Simulation summary

DFT (r2SCAN) predicts that Au3Zr in Pmmn, no. 59 has a highest lattice vibrational frequency of 181 cm⁻¹, an arithmetic mean of the phonon frequencies of 104 cm⁻¹, a Debye temperature from the mean phonon frequency of 199 K, a largest gap in the vibrational density of states (VDOS) of 0 cm⁻¹, a zero-point energy of 19.3 meV atom⁻¹ and a specific isochoric heat capacity cv at T = 298 K of 0.143 J/(g K).
r²SCAN+rVV10 gives VAgCs2S4 in Fddd, no. 70 (for T = 300 K) a v_median of heat carriers along the axis of smallest κ of 0.97 km s⁻¹ and a median relaxation time of heat-carrying phonons along the lowest-κ direction of 9.2 ps.
DFT (r2SCAN) predicts that ScYTeO6 in P-31c, no. 163 has a mean onsite force constant of the yttrium atoms of 177 N/m, a mean onsite force constant of the scandium atoms of 275 N/m, a mean onsite force constant of the tellurium atoms of 759 N/m and a mean onsite force constant of the oxygen atoms of 221 N/m.
DFT (r2SCAN) predicts that TiCrNiS4 in Imma, no. 74 has a phonon free energy Fph(50 K) of 44 meV atom⁻¹, a phonon free energy Fph(100 K) of 42 meV atom⁻¹, a phonon free energy Fph(200 K) of 29 meV atom⁻¹, a phonon free energy Fph(298 K) of 8 meV atom⁻¹, a phonon free energy Fph(600 K) of -101 meV atom⁻¹ and a phonon free energy Fph(1000 K) of -302 meV atom⁻¹.
DFT (r2SCAN) gives Bi2YbO4Br in P4/mmm, no. 123 a formation enthalpy of -2.0 eV/atom.
DFT (r2SCAN) predicts that Al4SrO7 in Pmn21, no. 31 has a max. thickness-shear k² of 14.0 %, a largest thin-film piezoelectric coefficient e31,f of 0.37 C/m2 and a (e31,f²/ε)_max of 1.4 GPa.
r²SCAN + SOC gives n-type carriers in PbSr2 in Pnma, no. 62 (remark: The undoped crystal's own electrons and holes change the coefficient by 10 μV/K or more up to 10¹⁸ per cm³ at 600 K and up to 10¹⁹ at 900 K, and the second set's often at heavier doping and lower temperature too. Those values hang on the gap, and on giving electrons and holes the same relaxation time. r2SCAN usually makes a gap too narrow. HSE06 gives these bands a gap of 0.12 eV) a S at carrier concentration 1e+18 cm⁻³ and T = 300 K of -252 μV K⁻¹, a S at carrier concentration 1e+19 cm⁻³ and T = 300 K of -151 μV K⁻¹, a S at carrier concentration 1e+20 cm⁻³ and T = 300 K of -75 μV K⁻¹ and a S at carrier concentration 1e+21 cm⁻³ and T = 300 K of -36 μV K⁻¹.
HSE06 + SOC predicts that electrons in Ag2HgSnSe3S in Cm has a S at carrier concentration 1e+18 cm⁻³ and T = 600 K of -286 μV K⁻¹ and a S at carrier concentration 1e+19 cm⁻³ and T = 600 K of -123 μV K⁻¹.
DFT (r2SCAN) gives olivine-type Mg2SiS4 (for T = 300 K) a grain-interior phonon thermal conductivity parallel to a at 100 nm grain size of 2.3 W/(m K), a κL ∥ b (within one 100 nm grain) of 3.2 W/(m K) and a lattice thermal conductivity along the c axis within a single 100 nm grain of 4.5 W/(m K).
DFT (r2SCAN) predicts that ZnCdSeS in R3m, no. 160 has a static dielectric constant of 10.
HSE06 + SOC predicts that n-type carriers in PbBi6O20P4 in P-1, no. 2 has a S at carrier concentration 1e+18 cm⁻³ and T = 600 K of -674 μV K⁻¹, a S at carrier concentration 1e+19 cm⁻³ and T = 600 K of -475 μV K⁻¹, a S at carrier concentration 1e+20 cm⁻³ and T = 600 K of -279 μV K⁻¹ and a S at carrier concentration 1e+21 cm⁻³ and T = 600 K of -93 μV K⁻¹.
DFT (r2SCAN) predicts that SnO2 in Pbcn, no. 60 has a phonon free energy Fph(50 K) of 72 meV atom⁻¹, a phonon free energy Fph(100 K) of 71 meV atom⁻¹, a phonon free energy Fph(200 K) of 63 meV atom⁻¹, a phonon free energy Fph(298 K) of 48 meV atom⁻¹, a phonon free energy Fph(600 K) of -31 meV atom⁻¹ and a phonon free energy Fph(1000 K) of -191 meV atom⁻¹.